Simulation summary

r2SCAN on r2SCAN+rVV10 geometries predicts that an O atom (in C3H7O; bonded to C, and to Zn of the surface; accepting 2 H bonds from O) of reacted iPrOH (split into C3H7O (on Zn) and H (on O)) on hydroxylated wz-ZnO(0001) (5.6 μ-OH nm⁻²) (0.92 nm⁻² coverage) (remark: the slab has an unscreened polarization field; other products may be lower) has a Bader charge on O in the ground state of -1.23 e, a final-state Bader charge of O, including the core-hole charge of -0.74 e and a Bader electrons gained by the adsorbate upon core-hole creation (overestimates the charge transfer) of 0.27.
r2SCAN on r2SCAN+rVV10 geometries gives an O atom (in a molecule with no bond to the surface; bonded to C and Si) of intact adsorbed SiMe3(OMe) on Ru(0001), with a quarter layer of O in hcp hollows (2×2) (coverage 0.99 per nm²) a Bader charge on O in the ground state of -1.36 e, a final-state Bader charge of O, including the core-hole charge of -0.81 e and a Bader electrons gained by the adsorbate upon core-hole creation (overestimates the charge transfer) of 0.28.
r²SCAN predicts that gallium replacing indium adjacent to zinc replacing indium (Ga_In–Zn_In) in bixbyite indium(III) oxide (charge state -1, on the In site with 6 O neighbors at 2.18 Å and the In site with 6 O neighbors at 2.13–2.23 Å) has an avg. Bader charge (2 O sites, 1.4 Å from defect center) of -1.29 e, a Bader charge on a single O atom at 2.6 Å from the defect centre of -1.29 e, a Bader charge on a single O atom at 2.7 Å from the defect centre of -1.28 e, an avg. Bader charge (2 O sites, 2.8 Å from defect center) of -1.29 e, an avg. Bader charge (2 In sites, 2.8 Å from defect center) of 1.93 e and a Bader charge on a single O atom at 3.1 Å from the defect centre of -1.28 e.
r2SCAN on r2SCAN+rVV10 geometries predicts that a surface O atom (bonded to 2 H and 2 La; donating an H bond to O; 0.2 Å above the adsorbate-free surface's top heavy atom) beside reacted B2H6 (rearranged) on hydroxylated hexagonal La2O3(0001), with 10.0 OH per nm² (coverage 0.83 per nm²) (remark: one of several forms of this termination; the surface is metastable, as it has a lower form; other products may be lower; a little less sure, as it converged slowly) has a final-state Bader charge of O, including the core-hole charge of -0.84 e.
r²SCAN gives aluminum replacing gallium adjacent to titanium replacing gallium (Al_Ga–Ti_Ga) in monoclinic gallium(III) oxide (+1 charge state, on the gallium site with 6 oxygen neighbors between 1.94 and 2.07 Å) a Bader charge on a single O atom at 1.2 Å from the defect centre of -1.31 e, a Bader charge on a single O atom at 1.4 Å from the defect centre of -1.38 e, an avg. Bader charge (2 O sites, 2.4 Å from defect center) of -1.39 e, an avg. Bader charge (2 O sites, 2.5 Å from defect center) of -1.27 e, a Bader charge on a single Ga atom at 2.7 Å from the defect centre of 2.00 e and an avg. Bader charge (2 Ga sites, 3.0 Å from defect center) of 1.92 e.
r²SCAN gives Ba on Hf's site next to interstitial H in monoclinic HfO2 [P21/c] (charge -1) a Bader charge on a single O atom at 3.8 Å from the defect centre of -1.30 e, a Bader charge on a single Hf atom at 4.1 Å from the defect centre of 2.63 e and a Bader charge on a single O atom at 4.3 Å from the defect centre of -1.32 e.
r²SCAN gives C on Al's site next to Ca on Al's site in alpha-Al2O3 [R-3c] (charge -2, atom: O with 1 C at 1.32 Å, 2 Al at 1.94 to 2.11 Å and 1 Ca at 2.14 Å, 1.3 Å from the defect) a ground-state Bader charge of O of -1.44 e and a defect-induced change in the Bader charge on oxygen of 0.23 e.
r²SCAN gives lanthanum replacing zirconium adjacent to titanium replacing zirconium (La_Zr–Ti_Zr) in baddeleyite (zirconium dioxide) (charge -1, atom: O with 1 Ti at 1.81 Å, 1 Zr at 2.16 Å and 1 La at 2.35 Å, 1.8 Å from the defect) a ground-state Bader charge of O of -1.21 e and a defect-induced change in the Bader charge on oxygen of 0.09 e.
r2SCAN on r2SCAN+rVV10 geometries predicts that an O atom (in C3H9O4Si; bonded to 2 O) of the adsorbed product of the step O-SiMe2(OMe)* + O3 → O-SiMe(OMe)(OOOMe)* (earlier: SiMe2(OMe)2 binds at O-H and loses OMe as MeOH) on low-cristobalite SiO2 (101) facet terminated by single silanols at 4.9/nm² (0.61 nm⁻² coverage) (remark: the product may have lower forms) has a Bader charge on O in the ground state of -0.06 e.
r2SCAN on r2SCAN+rVV10 geometries predicts that an O atom (in HO2; bonded to H and O, and to Ti of the surface; donating an H bond to O) of the adsorbed product of the step OH* + H2O2 → OOH* + H2O on hydroxylated (001) face of anatase-phase TiO2 bearing 4.7 terminal OH groups per square nanometer (0.78 nm⁻² coverage) (remark: the real surface's full reconstruction is left out; the product may have lower forms) has a Bader charge on O in the ground state of -0.69 e.
r2SCAN on r2SCAN+rVV10 geometries predicts that an O atom (in C4H10O3P; bonded to H and P; donating an H bond to O) of reacted BuPO3H2 (split into C4H10O3P (on Mo) and H (on O)) on Mo(110) surface with a 1/2 ML (2×1) oxygen overlayer in threefold sites (0.55 nm⁻² coverage) (remark: other products may be lower) has a Bader charge on O in the ground state of -1.46 e, a final-state Bader charge of O, including the core-hole charge of -0.87 e and a Bader electrons gained by the adsorbate upon core-hole creation (overestimates the charge transfer) of 0.33.
r²SCAN gives hafnium replacing germanium adjacent to a vacancy on the oxygen sublattice (Hf_Ge–V_O) in hexagonal germania (net charge +2 e) a Bader charge on a single O atom at 3.6 Å from the defect centre of -1.25 e, a Bader charge on a single O atom at 3.7 Å from the defect centre of -1.25 e, a Bader charge on a single Ge atom at 3.9 Å from the defect centre of 2.47 e, a Bader charge on a single O atom at 4.5 Å from the defect centre of -1.31 e, a Bader charge on a single Ge atom at 4.7 Å from the defect centre of 2.47 e and a Bader charge on a single O atom at 4.8 Å from the defect centre of -1.28 e.
r²SCAN gives antimony replacing aluminum (Sb_Al) in rhombohedral LAO (net charge 0 e) an avg. Bader charge (3 O sites, 2.1 Å from defect center) of -1.46 e, an avg. Bader charge (3 O sites, 2.2 Å from defect center) of -1.46 e, a Bader charge on a single La atom at 3.2 Å from the defect centre of 2.08 e, an avg. Bader charge (3 La sites, 3.3 Å from defect center) of 2.14 e, an avg. Bader charge (3 La sites, 3.4 Å from defect center) of 2.14 e and a Bader charge on a single La atom at 3.5 Å from the defect centre of 2.15 e.
r2SCAN on r2SCAN+rVV10 geometries predicts that a surface O atom (bonded to 2 Sn, and to Al of the adsorbate; 0.7 Å below the adsorbate-free surface's top heavy atom) beside the adsorbed product of the step O-H* + AlMe3 → O-AlMe2* + CH4 on hydroxylated rutile SnO2(110), with 4.7 terminal OH and 4.7 bridging OH per nm² (coverage 0.78 per nm²) (remark: the product may have lower forms) has a Bader charge on O in the ground state of -1.40 e and a final-state Bader charge of O, including the core-hole charge of -0.85 e.
r²SCAN gives phosphorus replacing silicon adjacent to a vacancy on the oxygen sublattice (P_Si–V_O) in zircon (ZrSiO4) (charge -3, atom: O with 1 P at 1.68 Å and 2 Zr at 2.16 to 2.36 Å, 1.5 Å from the defect) a ground-state Bader charge of O of -1.41 e and a defect-induced change in the Bader charge on oxygen of 0.07 e.
r²SCAN predicts that aluminum replacing silicon adjacent to fluorine replacing oxygen (Al_Si–F_O) in HfSiO4 (hafnium orthosilicate) [#141] (net charge 0 e) has a Bader charge on a single O atom at 1.9 Å from the defect centre of -1.44 e, an avg. Bader charge (2 O sites, 2.2 Å from defect center) of -1.43 e, a Bader charge on a single Hf atom at 2.7 Å from the defect centre of 2.73 e, an avg. Bader charge (2 O sites, 3.0 Å from defect center) of -1.48 e, a Bader charge on a single Hf atom at 3.0 Å from the defect centre of 2.74 e and an avg. Bader charge (2 O sites, 3.1 Å from defect center) of -1.48 e.
r2SCAN on r2SCAN+rVV10 geometries predicts that a surface O atom (bonded to 5 Mg, and to Cl of the adsorbate; 0.2 Å above the adsorbate-free surface's top heavy atom) beside intact adsorbed ClF3 on clean MgO(100) surface (0.71 nm⁻² coverage) (remark: at best metastable, as a reacted form is lower) has a Bader charge on O in the ground state of -1.27 e.
r2SCAN on r2SCAN+rVV10 geometries gives an O atom (bonded to C and Ti, and to Cu of the surface; one of 2 alike) of intact adsorbed Ti(OMe)4 on bare Cu(111) (coverage 1.14 per nm²) a Bader charge on O in the ground state of -1.18 e, a final-state Bader charge of O, including the core-hole charge of -0.74 e and a Bader electrons gained by the adsorbate upon core-hole creation (overestimates the charge transfer) of 0.54.
r²SCAN gives Al on Zr's site next to F on O's site in HfZrO4 [Pc] (polar orthorhombic phase, Hf and Zr in alternate (001) planes, charge -2, on the O site with 2 Zr at 2.04 to 2.16 Å and 1 Hf at 2.13 Å) a Bader charge on a single O atom at 2.1 Å from the defect centre of -1.39 e, an avg. Bader charge (2 O sites, 2.3 Å from defect center) of -1.43 e, a Bader charge on a single O atom at 2.4 Å from the defect centre of -1.43 e, a Bader charge on a single O atom at 2.6 Å from the defect centre of -1.27 e, a Bader charge on a single O atom at 2.9 Å from the defect centre of -1.41 e and a Bader charge on a single Zr atom at 3.1 Å from the defect centre of 2.23 e.
r2SCAN on r2SCAN+rVV10 geometries gives an O atom (bonded to Ru) of intact adsorbed RuO4 on clean In0.5Ga0.5As(110) surface (0.69 nm⁻² coverage) (remark: the alloy is an ordered stand-in; a bond of the surface opens) a Bader charge on O in the ground state of -0.60 e.
r2SCAN on r2SCAN+rVV10 geometries predicts that an O atom (in Cl3OW; bonded to W, and to Co of the surface) of reacted WOCl4 (split into Cl3OW (on Co) and Cl (on Co)) on bare Co(0001) (coverage 1.19 per nm²) (remark: other products may be lower) has a Bader charge on O in the ground state of -0.91 e, a final-state Bader charge of O, including the core-hole charge of -0.65 e and a Bader electrons gained by the adsorbate upon core-hole creation (overestimates the charge transfer) of 0.89.
r2SCAN on r2SCAN+rVV10 geometries predicts that an O atom (bonded to W) of intact adsorbed WOCl4 on O-covered Ir(111) (0.25 ML, fcc sites, 2×2) (0.98 nm⁻² coverage) (remark: partly dissociated, with a bond stretched by over 18%; at best metastable, as a reacted form is lower; a bond of the surface opens) has a Bader charge on O in the ground state of -0.76 e, a final-state Bader charge of O, including the core-hole charge of -0.54 e and a Bader electrons gained by the adsorbate upon core-hole creation (overestimates the charge transfer) of 0.78.
r2SCAN on r2SCAN+rVV10 geometries predicts that a surface O atom (bonded to 3 Zn, and to Hf of the adsorbate; 1.6 Å below the adsorbate-free surface's top heavy atom) beside the adsorbed product of the step Hf(NMe2)3* → Hf(NMe2)2* + NMe2* (earlier: Hf(NMe2)4 dissociates at its bond to NMe2) on bare non-crystalline InGaZnO4 (0.86 nm⁻² coverage) (remark: one small patch, and a learned potential made the glass; the product may have lower forms) has a Bader charge on O in the ground state of -1.30 e and a final-state Bader charge of O, including the core-hole charge of -0.81 e.
r2SCAN on r2SCAN+rVV10 geometries predicts that an O atom (in C2H5O; bonded to C, and to C of the surface) of reacted EtOH (split into C2H5O (on C) and H (on C)) on bare diamond(100), with symmetric dimers (2×1) (coverage 0.99 per nm²) (remark: other products may be lower) has a Bader charge on O in the ground state of -1.15 e, a final-state Bader charge of O, including the core-hole charge of -0.67 e and a Bader electrons gained by the adsorbate upon core-hole creation (overestimates the charge transfer) of 0.31.